Formula; Space group; Case; Theory; Remark; Result
tetragonal SnTe3 (tin telluride); No. 129; -; LDA; -; DOS within ~0.2 eV of EF 0.451 states/eV per atom
MgYNiCu; F-43m; neutral Mg-on-Cu antisite, 32-atom cell; r2SCAN; -; DOS within ~0.4 eV of EF 0.659 states/eV per atom
monoclinic Mg3GaAlN4 (magnesium gallium aluminum nitride); No. 9; neutral Mg vacancy defect (site 3 of 3), 36-atom cell; r2SCAN0; doubtful; total spin magnetic moment of the cell 2 μ_B
tetragonal intermetallic NiIn6; No. 123; Cd-for-In substitution (site 3 of 3), 1 in 24; r2SCAN; doubtful: the cells may differ in a second way, such as a distortion that only some of them made, so their differences needn't come from the stated change; "length of lattice vector a 4.443 Å; lattice parameter c 8.283 Å; change in cell volume per atom 0.071 %"